r2SCAN run on Y2NiGe (space group P21/m) finished: formation enthalpy = -0.72 eV/atom
r2SCAN run on Mg₂Pt₅ZnB₂ (space group P4/mbm) finished: interband part of Im ε(ω) at a photon energy of 3 eV = 12, interband part of Im ε(ω) at a photon energy of 5 eV = 6.5
r2SCAN+rVV10 run on Sr₂Eu₂P₂O (space group I4/mmm) finished: Bader volume averaged over Sr sites = 21.2 Å^3, Bader volume averaged over Eu sites = 18.8 Å^3, Bader volume averaged over P sites = 40.8 Å^3, Bader volume averaged over O sites = 13.4 Å^3
r2SCAN run on NbPt9Ga2 (space group P4/mmm) finished: shortest Pt–Ga bond length = 2.71 Å, shortest Nb–Pt bond length = 2.76 Å, dNN(Pt–Pt) = 2.76 Å
r2SCAN run on Ba2Sr3Al5Sn (space group P-6m2) finished: G = 20.8 GPa, Young's modulus E = 52.1 GPa, Poisson's ratio σ = 0.25, density ρ = 3.93 g/cm³, modulus of hydrostatic compression = 34.7 GPa, universal elastic anisotropy index = 0.12
r2SCAN+rVV10 run on CdMnIn₄Se₈ (space group P-4) finished: principal EFG component Vzz at the Cd site = -0.68 ×10²¹ V/m², asymmetry parameter η of the Cd EFG tensor = 0.00, principal EFG component Vzz at the Mn site = 0.127 ×10²¹ V/m², asymmetry parameter η of the Mn EFG tensor = 0.05, absolute value of eQV_zz/h at the manganese nucleus = 1.01 MHz, maximum manganese nuclear quadrupole resonance (NQR) frequency = 0.303 MHz
r2SCAN+rVV10 run on LaInS₂ (space group P6₃/mmc) finished: calculated band gap Eg = 1.55 eV
r2SCAN run on VRh₂Zn (space group Pmmm) (remark: metallic, and in good metals electrons carry most of the heat) finished: bulk modulus divided by modulus of rigidity = 2.76, compressional wave velocity = 5.67 km/s, vt = 2.80 km/s, Debye sound velocity vD = 3.14 km/s, Debye temperature θD = 394 K, glass limit of κ_lat = 1.1 W/mK
r2SCAN+U run on V₂O₃ (space group Iba2) finished: V 3d PDOS per atom integrated over occupied states = 3.1, centroid of the occupied V 3d PDOS (E_VBM = 0) = -2.52 eV, O 2p PDOS per atom integrated over occupied states = 5.0, centroid of the occupied O 2p PDOS (E_VBM = 0) = -4.69 eV
r2SCAN run on Nb₆VAl (space group Cmmm) finished: absolute value of eQV_zz/h at the aluminum nucleus = 3.56 MHz, maximum aluminum nuclear quadrupole resonance (NQR) frequency = 1.07 MHz
r2SCAN run on Ac₂In(SH)S₄ (space group Cmc2₁) finished: calculated Eg^dir (with SOC) = 1.86 eV
r2SCAN run on Y₂NiIr₄Ge₃ (space group P-4m2) (remark: metallic, and in good metals electrons carry most of the heat) finished: bulk modulus divided by modulus of rigidity = 3.37, compressional wave velocity = 4.61 km/s, vt = 2.13 km/s, Debye sound velocity vD = 2.40 km/s, Debye temperature θD = 276 K, glass limit of κ_lat = 0.74 W/mK
r2SCAN run on SrPdZn2 (space group Cmcm) finished: volume-normalised absorption cross-section of a small spherical particle in water over 400–700 nm = 30 μm²/μm³, volume-normalised absorption cross-section of a small spherical particle in water over 700–1350 nm = 4.7 μm²/μm³
r2SCAN run on Ce₃Rh₂Si₂ (space group Pbcm) finished: average Bader charge of Ce = 1.28 e, average Bader charge of Rh = -1.14 e, average Bader charge of Si = -0.78 e
r2SCAN+rVV10 run on C₂H₁₂Cl₂N₈O₁₀Sr (space group P-1) finished: ∂Eg/∂p = 42.0 meV/GPa, calculated ∂Eg/∂(ln V) = -0.91 eV, calculated dE_g^dir/d ln V = -0.87 eV, modulus of hydrostatic compression = 21.6 GPa
r2SCAN run on MgPa₄O₁₀ (space group I4/m) finished: absolute local spin moment on Pa including SOC = 0.24 μ_B, total spin magnetic moment with spin-orbit coupling = 1.29 μB per formula unit